{"compound": "low-density non-crystalline InGaZnO4 (mass density 5.24 g/cm³)", "system": "O atom (bonded to 2 In and 1 Zn at 1.94 to 2.16 Å), defect-free, quenched sample 4", "method": "LAK on r²SCAN geometries", "remark": "such values missed their lab check; a learned potential made the glass", "¹⁷O C_Q [MHz]": 3.12}